Simulation summary

At the r²SCAN+rVV10 level, an orthorhombic (Pca2_1) HfO2(111) ferroelectric capacitor with Ru(0001) electrodes at zero bias (6 cation planes thick, hcp Ru strained to fit the film, abrupt single-domain model, polarization counted from cubic fluorite, with 1/2 O added and 1/2 H added for each outermost cation at its top interface, polarized toward the top interface, at the interface that the polarization points toward) (remark: not checked against measurements) shows a Δz_max of the film's O beyond its outermost cations of 2.01 Å.